We ran r2SCAN meta-GGA on La6CoRhIr2 (space group R3) and found that its La 5d partial density of states at the Fermi level per eV per La atom is 0.45, its La 4f partial density of states at the Fermi level per eV per La atom is 0.049, its Co 3d partial density of states at the Fermi level per eV per Co atom is 0.35, its Rh 4d partial density of states at the Fermi level per eV per Rh atom is 0.14 and its Ir 5d partial density of states at the Fermi level per eV per Ir atom is 0.11.
When monoclinic PdY3Te2 (space group C2/m) is calculated with r²SCAN+rVV10, the Y 4d partial density of states at the Fermi level per eV per Y atom is 0.84, the Pd 4d partial density of states at the Fermi level per eV per Pd atom is 0.12, the Te 5s partial density of states at the Fermi level per eV per Te atom is 0.006 and the Te 5p partial density of states at the Fermi level per eV per Te atom is 0.091.
We ran r2SCAN meta-GGA on monoclinic SnCuPt3 (space group C2/c) and found that its Pt 5d partial density of states at the Fermi level per eV per Pt atom is 0.36, its Cu 3d partial density of states at the Fermi level per eV per Cu atom is 0.18, its Sn 5s partial density of states at the Fermi level per eV per Sn atom is 0.068 and its Sn 5p partial density of states at the Fermi level per eV per Sn atom is 0.27.
We ran r2SCAN meta-GGA on tetragonal PtPd2Y (space group P4/mmm) and found that its Y 4d partial density of states at the Fermi level per eV per Y atom is 0.32, its Pd 4d partial density of states at the Fermi level per eV per Pd atom is 0.31 and its Pt 5d partial density of states at the Fermi level per eV per Pt atom is 0.50.